Simulation summary

r²SCAN predicts that Mg2TeO5 (C2/c, No. 15) has a lattice thermal conductivity along a at 300 K by the Boltzmann equation in r2SCAN of 9.22 W/(m K), a lattice thermal conductivity along b at 300 K by the Boltzmann equation in r2SCAN of 8.62 W/(m K), a lattice thermal conductivity along c at 300 K by the Boltzmann equation in r2SCAN of 13.47 W/(m K), a free path beyond which half of the heat is carried at 300 K by the Boltzmann equation in r2SCAN of 46.6 nm, a mean lattice thermal conductivity with one isotope of each element at 300 K by the Boltzmann equation in r2SCAN of 10.57 W/(m K) and a share of the heat-carrying phonons' scattering that is by four-phonon collisions at 300 K by the Boltzmann equation in r2SCAN of 5.0 %. r²SCAN+rVV10 predicts that ordered AgAlTe1.5Se0.5 (C2, No. 5) has a lattice thermal conductivity along a at 300 K by the Boltzmann equation in r2SCAN of 1.11 W/(m K), a lattice thermal conductivity along b at 300 K by the Boltzmann equation in r2SCAN of 1.11 W/(m K), a lattice thermal conductivity along c at 300 K by the Boltzmann equation in r2SCAN of 1.20 W/(m K), a free path beyond which half of the heat is carried at 300 K by the Boltzmann equation in r2SCAN of 29.8 nm, a mean lattice thermal conductivity with one isotope of each element at 300 K by the Boltzmann equation in r2SCAN of 1.11 W/(m K) and a share of the heat-carrying phonons' scattering that is by four-phonon collisions at 300 K by the Boltzmann equation in r2SCAN of 24.8 %. r²SCAN predicts that Al4C2SeS (I-4) has a lattice thermal conductivity along a at 300 K by the Boltzmann equation in r2SCAN of 32.61 W/(m K), a lattice thermal conductivity along b at 300 K by the Boltzmann equation in r2SCAN of 32.61 W/(m K), a lattice thermal conductivity along c at 300 K by the Boltzmann equation in r2SCAN of 34.96 W/(m K), a free path beyond which half of the heat is carried at 300 K by the Boltzmann equation in r2SCAN of 160.4 nm, a mean lattice thermal conductivity with one isotope of each element at 300 K by the Boltzmann equation in r2SCAN of 35.89 W/(m K) and a share of the heat-carrying phonons' scattering that is by four-phonon collisions at 300 K by the Boltzmann equation in r2SCAN of 3.6 %. r²SCAN predicts that ScGaB2O6 (R-3, No. 148) has a lattice thermal conductivity along a at 300 K by the Boltzmann equation in r2SCAN of 15.19 W/(m K), a lattice thermal conductivity along b at 300 K by the Boltzmann equation in r2SCAN of 15.19 W/(m K), a lattice thermal conductivity along c at 300 K by the Boltzmann equation in r2SCAN of 12.73 W/(m K), a free path beyond which half of the heat is carried at 300 K by the Boltzmann equation in r2SCAN of 40.9 nm, a mean lattice thermal conductivity with one isotope of each element at 300 K by the Boltzmann equation in r2SCAN of 14.58 W/(m K) and a share of the heat-carrying phonons' scattering that is by four-phonon collisions at 300 K by the Boltzmann equation in r2SCAN of 3.0 %. r²SCAN+rVV10 predicts that ordered BeTe0.75Se0.25 (P-4m2, No. 115) has a lattice thermal conductivity along a at 300 K by the Boltzmann equation in r2SCAN of 46.95 W/(m K), a lattice thermal conductivity along b at 300 K by the Boltzmann equation in r2SCAN of 46.95 W/(m K), a lattice thermal conductivity along c at 300 K by the Boltzmann equation in r2SCAN of 33.18 W/(m K), a free path beyond which half of the heat is carried at 300 K by the Boltzmann equation in r2SCAN of 125.4 nm, a mean lattice thermal conductivity with one isotope of each element at 300 K by the Boltzmann equation in r2SCAN of 59.90 W/(m K) and a share of the heat-carrying phonons' scattering that is by four-phonon collisions at 300 K by the Boltzmann equation in r2SCAN of 6.7 %. r²SCAN predicts that barium tritelluride (P-42_1m, No. 113) has a lattice thermal conductivity along a at 300 K by the Boltzmann equation in r2SCAN of 0.59 W/(m K), a lattice thermal conductivity along b at 300 K by the Boltzmann equation in r2SCAN of 0.59 W/(m K), a lattice thermal conductivity along c at 300 K by the Boltzmann equation in r2SCAN of 0.69 W/(m K), a free path beyond which half of the heat is carried at 300 K by the Boltzmann equation in r2SCAN of 7.2 nm, a mean lattice thermal conductivity with one isotope of each element at 300 K by the Boltzmann equation in r2SCAN of 0.63 W/(m K) and a share of the heat-carrying phonons' scattering that is by four-phonon collisions at 300 K by the Boltzmann equation in r2SCAN of 10.0 %. r²SCAN+rVV10 gives ordered InAs0.25P0.75 (Amm2, No. 38) a lattice thermal conductivity along a at 300 K by the Boltzmann equation in r2SCAN of 36.38 W/(m K), a lattice thermal conductivity along b at 300 K by the Boltzmann equation in r2SCAN of 32.73 W/(m K), a lattice thermal conductivity along c at 300 K by the Boltzmann equation in r2SCAN of 32.59 W/(m K), a free path beyond which half of the heat is carried at 300 K by the Boltzmann equation in r2SCAN of 570.9 nm, a mean lattice thermal conductivity with one isotope of each element at 300 K by the Boltzmann equation in r2SCAN of 34.01 W/(m K) and a share of the heat-carrying phonons' scattering that is by four-phonon collisions at 300 K by the Boltzmann equation in r2SCAN of 30.5 %. r²SCAN predicts that monoclinic strontium aluminate has a lattice thermal conductivity along a at 300 K by the Boltzmann equation in r2SCAN of 2.85 W/(m K), a lattice thermal conductivity along b at 300 K by the Boltzmann equation in r2SCAN of 2.51 W/(m K), a lattice thermal conductivity along c at 300 K by the Boltzmann equation in r2SCAN of 2.82 W/(m K), a free path beyond which half of the heat is carried at 300 K by the Boltzmann equation in r2SCAN of 30.6 nm, a mean lattice thermal conductivity with one isotope of each element at 300 K by the Boltzmann equation in r2SCAN of 2.73 W/(m K) and a share of the heat-carrying phonons' scattering that is by four-phonon collisions at 300 K by the Boltzmann equation in r2SCAN of 9.5 %. When Ga2O3 (C2/m) is measured, the thermal conductivity is 21 W/(m K) (β). r²SCAN predicts that β-gallium oxide (C2/m, No. 12) has a lattice thermal conductivity along a at 300 K by the Boltzmann equation in r2SCAN of 13.49 W/(m K), a lattice thermal conductivity along b at 300 K by the Boltzmann equation in r2SCAN of 22.24 W/(m K), a lattice thermal conductivity along c at 300 K by the Boltzmann equation in r2SCAN of 16.49 W/(m K), a free path beyond which half of the heat is carried at 300 K by the Boltzmann equation in r2SCAN of 72.5 nm, a mean lattice thermal conductivity with one isotope of each element at 300 K by the Boltzmann equation in r2SCAN of 17.67 W/(m K) and a share of the heat-carrying phonons' scattering that is by four-phonon collisions at 300 K by the Boltzmann equation in r2SCAN of 4.9 %. r²SCAN+rVV10 gives sulvanite-type copper tantalum selenide a lattice thermal conductivity along a at 300 K by the Boltzmann equation in r2SCAN of 6.29 W/(m K), a lattice thermal conductivity along b at 300 K by the Boltzmann equation in r2SCAN of 6.29 W/(m K), a lattice thermal conductivity along c at 300 K by the Boltzmann equation in r2SCAN of 6.29 W/(m K), a free path beyond which half of the heat is carried at 300 K by the Boltzmann equation in r2SCAN of 170.9 nm, a mean lattice thermal conductivity with one isotope of each element at 300 K by the Boltzmann equation in r2SCAN of 6.35 W/(m K) and a share of the heat-carrying phonons' scattering that is by four-phonon collisions at 300 K by the Boltzmann equation in r2SCAN of 9.8 %. r²SCAN+rVV10 predicts that Cu2AlBSe4 (I-4) has a lattice thermal conductivity along a at 300 K by the Boltzmann equation in r2SCAN of 5.44 W/(m K), a lattice thermal conductivity along b at 300 K by the Boltzmann equation in r2SCAN of 5.44 W/(m K), a lattice thermal conductivity along c at 300 K by the Boltzmann equation in r2SCAN of 5.80 W/(m K), a free path beyond which half of the heat is carried at 300 K by the Boltzmann equation in r2SCAN of 117.2 nm, a mean lattice thermal conductivity with one isotope of each element at 300 K by the Boltzmann equation in r2SCAN of 5.66 W/(m K) and a share of the heat-carrying phonons' scattering that is by four-phonon collisions at 300 K by the Boltzmann equation in r2SCAN of 8.9 %. r²SCAN+rVV10 gives GaBe2CuTe4 (I-42m, No. 121) a lattice thermal conductivity along a at 300 K by the Boltzmann equation in r2SCAN of 22.54 W/(m K), a lattice thermal conductivity along b at 300 K by the Boltzmann equation in r2SCAN of 22.54 W/(m K), a lattice thermal conductivity along c at 300 K by the Boltzmann equation in r2SCAN of 18.94 W/(m K), a free path beyond which half of the heat is carried at 300 K by the Boltzmann equation in r2SCAN of 161.6 nm, a mean lattice thermal conductivity with one isotope of each element at 300 K by the Boltzmann equation in r2SCAN of 22.68 W/(m K) and a share of the heat-carrying phonons' scattering that is by four-phonon collisions at 300 K by the Boltzmann equation in r2SCAN of 11.3 %. r²SCAN gives Mg2BaF6 (P4/mmm, No. 123) a lattice thermal conductivity along a at 300 K by the Boltzmann equation in r2SCAN of 4.52 W/(m K), a lattice thermal conductivity along b at 300 K by the Boltzmann equation in r2SCAN of 4.52 W/(m K), a lattice thermal conductivity along c at 300 K by the Boltzmann equation in r2SCAN of 2.23 W/(m K), a free path beyond which half of the heat is carried at 300 K by the Boltzmann equation in r2SCAN of 20.2 nm, a mean lattice thermal conductivity with one isotope of each element at 300 K by the Boltzmann equation in r2SCAN of 3.77 W/(m K) and a share of the heat-carrying phonons' scattering that is by four-phonon collisions at 300 K by the Boltzmann equation in r2SCAN of 17.6 %. r²SCAN+rVV10 gives BeCdSe2 (Pna2_1, No. 33) a lattice thermal conductivity along a at 300 K by the Boltzmann equation in r2SCAN of 5.97 W/(m K), a lattice thermal conductivity along b at 300 K by the Boltzmann equation in r2SCAN of 7.11 W/(m K), a lattice thermal conductivity along c at 300 K by the Boltzmann equation in r2SCAN of 6.57 W/(m K), a free path beyond which half of the heat is carried at 300 K by the Boltzmann equation in r2SCAN of 242.1 nm, a mean lattice thermal conductivity with one isotope of each element at 300 K by the Boltzmann equation in r2SCAN of 6.70 W/(m K) and a share of the heat-carrying phonons' scattering that is by four-phonon collisions at 300 K by the Boltzmann equation in r2SCAN of 11.0 %. r²SCAN+rVV10 predicts that ordered Sn0.5Ge0.5Se (Pmc2_1, No. 26) has a lattice thermal conductivity along a at 300 K by the Boltzmann equation in r2SCAN of 3.40 W/(m K), a lattice thermal conductivity along b at 300 K by the Boltzmann equation in r2SCAN of 1.48 W/(m K), a lattice thermal conductivity along c at 300 K by the Boltzmann equation in r2SCAN of 1.04 W/(m K), a free path beyond which half of the heat is carried at 300 K by the Boltzmann equation in r2SCAN of 14.3 nm, a mean lattice thermal conductivity with one isotope of each element at 300 K by the Boltzmann equation in r2SCAN of 2.02 W/(m K) and a share of the heat-carrying phonons' scattering that is by four-phonon collisions at 300 K by the Boltzmann equation in r2SCAN of 12.7 %. r²SCAN predicts that Sc2OSe2 (C2/m, No. 12) has a lattice thermal conductivity along a at 300 K by the Boltzmann equation in r2SCAN of 5.95 W/(m K), a lattice thermal conductivity along b at 300 K by the Boltzmann equation in r2SCAN of 10.74 W/(m K), a lattice thermal conductivity along c at 300 K by the Boltzmann equation in r2SCAN of 4.29 W/(m K), a free path beyond which half of the heat is carried at 300 K by the Boltzmann equation in r2SCAN of 35.1 nm, a mean lattice thermal conductivity with one isotope of each element at 300 K by the Boltzmann equation in r2SCAN of 7.29 W/(m K) and a share of the heat-carrying phonons' scattering that is by four-phonon collisions at 300 K by the Boltzmann equation in r2SCAN of 7.4 %.